Calculations on Y$_{3}$InN in Pm$\bar{3}$m (+2.25% biaxial strain in (001), no Poisson relaxation) with PET-OMat-S (machine-learned potential) (remark: without LO-TO splitting) yield a highest-frequency Γ mode without LO–TO splitting of 394 cm^-1.
Calculations on V2GaC in P63/mmc (+3.6% uniaxial strain along [11-20]) with MS-PBEl yield an electronic DOS in a window of about ±0.2 eV centered on the Fermi energy of 0.602 states/eV per atom, an energy relative to the unstrained structure of 12.35 meV per atom and a uniaxial normal stress (compression negative) of 8.214 GPa.
With HSE06, we obtain for Ag$_{2}$ZnSiO$_{4}$ in Pc (biaxially strained by +1.5% in the (001) plane) a distance from O to its farthest first-shell neighbor of 1.645 Å and a strain perpendicular to the (001) plane of -1.730 %.
With HSE06, we obtain for TaMo$_{2}$CN$_{2}$ in Cm an electronic DOS in a window of about ±0.2 eV centered on the Fermi energy of 0.247 states/eV per atom.
With Tersoff (force field), we obtain for Si$_{3}$C in P$\bar{4}$m2 (remark: doubtful: it relaxed to a cell whose proportions differ from the given one's by over 8%) a volume of 14 Å³/atom.
Calculations on BaSrRuCdO$_{6}$ in Cm with v2-sregTM yield an electronic DOS in a window of about ±0.4 eV centered on the Fermi energy of 0.361 states/eV per atom, a spin polarization near E$_{F}$ of 95.12 % and a maximum spin magnetic moment on a single atom of 1.324 μB.
With TASK, we obtain for MgCdZnTe3 in P1 an electron band mass of 0.20 m₀.
With PBEsol, we obtain for Sr$_{2}$RhGaN in P4/mmm a frequency of the lowest Γ-point optical mode (negative values denote imaginary frequencies) of 26.25 cm^-1.